Calculated properties

When a Ga atom (bonded to 4 O; 3.72 Å from the defect) at an O vacancy (charge +2; the missing O was bonded to 2 In and 2 Zn; nearest metals In at 2.4 Å, Zn at 2.4 Å, In at 2.4 Å, Zn at 2.5 Å and Zn at 3.2 Å) in melt-quenched amorphous InGaZnO4 (quench rate 270 K/ps) is calculated with r²SCAN (remark: not checked against measurements; a learned potential made the glass; without the cell's charged background, about 0.2 eV higher per unit of positive charge; with the core hole its sign may differ), the initial-state Ga 1s binding-energy shift (relative to its element's mean in the defect-free film) is -0.05 eV and the initial-state Ga 1s binding-energy shift (relative to the same atom without the defect) is 0.16 eV.